DFT results

Heusler PrAg2In; DFT (r2SCAN) (remark: not the ground state; doubtful: the run may have ended in a false, metastable or unconverged electronic or spin state); E$_{f}$ -0.2 eV per atom
N [P-1], +0.75% uniaxial strain along [010]; GAM (remark: doubtful); harmonic average of the effective mass of holes over crystal directions 5.147 mₑ
Al$_{5}$N$_{2}$PAs$_{2}$ [R3m], ordered, space group R3m, 40% unlike pairs; MACE-MPA-0 (machine-learned potential); average volume per atom 17 Å^3/atom
rubidium hydroselenide [P2$_{1}$/m]; hybrid DFT (HSE06) (remark: without LO-TO splitting); highest phonon wavenumber at q = 0 (without LO–TO splitting) 2386 cm-1
Ag$_{5}$Cu$_{3}$ [Amm2]; DFT (PBEsol); E$_{f}$ 0.1 eV per atom
ordered ScTa$_{0.5}$Nb$_{0.5}$O$_{4}$ [P2]; hybrid DFT (HSE06); calculated minimum direct band gap 5.308 eV; median optical transition energy 9.245 eV
RaPbCl6 [R-3]; MS1; harmonic average of the effective mass of holes over crystal directions 2.575 mₑ
Cs$_{2}$InF$_{5}$ [P4/mmm]; SevenNet-l3i5 (machine-learned potential); average volume per atom 25 Å^3/atom
Sc$_{3}$AlTe$_{6}$ [R-3]; DFT (PBEsol); E$_{f}$ -1.0 eV per atom
ordered Ga$_{0.4}$Sc$_{0.6}$N [C2/m], (010) plane strained biaxially by +3%, remaining dimensions unchanged; DFT (PBEsol) (remark: doubtful); CBM effective mass 0.49 mₑ
V3CP [Cmcm], +1% biaxial strain in the (001) plane; DFT (r2SCAN); D(E) averaged from about 0.2 eV below to about 0.2 eV above E$_{F}$ 0.694 states/eV per atom; ΔE vs. the undeformed cell 2.354 meV per atom; average in-plane stress (tensile positive) 3.353 GPa
IrCo [I4$_{1}$/amd]; optB88-vdW; D(E) averaged from about 0.2 eV below to about 0.2 eV above E$_{F}$ 1.277 states/eV per atom; ⟨v$_{F}$⟩ 3.717 10⁵ m/s; DOS spin polarization near E$_{F}$ -19.41 %; max. atomic spin moment m$_{s}$ 0.678 μB